formula, system, theory, theoretical Eg^dir [eV]
indium(II) telluride (InTe), "two-dimensional structure, two layers, turned 180°, Te over a hollow", GGA-PBEsol, 0.974